Calculated properties

Crystal & Space group & Theory & Remark & ΔH$_{mix}$ relative to La$_2$Zr$_2$O$_7$ (Fd-3m) and Y$_2$Zr$_2$O$_7$ (Fd-3m) [meV atom⁻¹] \\
\hline
La$_3$YZr$_4$O$_{14}$ & R-3m, #166 & PW91 & doubtful: it includes the strain energy of another functional's geometry & 1.992 \\